Simulation summary

Crystal & System & Theory & Remark & Isotropic ²⁷Al HFCC [MHz] & Axial part b of the aluminum-27 hyperfine interaction (A∥ = A$_{iso}$ + 2b) [MHz] \\
\hline
sapphire (Al$_2$O$_3$) & substitutional Zr impurity at the Al site paired with a substitutional F impurity at the O site, charge -1, spin 1/2, about C1 symmetry, nucleus: Al with 1 F at 1.73 Å and 5 O at 1.88 to 1.98 Å, 3.1 Å from the atom with the most spin & DD-PBE0 on HSE06 geometries & the isotropic part lacks core polarization & 12.6 & 2.97 \\
w-AlN & substitutional Y impurity at the Al site paired with a substitutional Ti impurity at the Al site, charge -1, spin 1, about Cs symmetry, nucleus: Al with 4 N at 1.83 to 1.91 Å, 3.17 Å from the atom with the most spin, mean of 2 alike & r2SCAN on HSE06 geometries & the isotropic part lacks core polarization & 6.42 & 0.57 \\
cubic Y$_2$O$_3$ & substitutional Al impurity at the Y site, charge +1, spin 1/2, on the Y site with 6 O at a mean 2.28 Å, about C1 symmetry, nucleus: Al with 4 O at 1.82 to 1.88 Å, part of the defect, 2.89 Å from the atom with the most spin & PBEsol on HSE06 geometries & the isotropic part lacks core polarization & -6.83 & 0.37 \\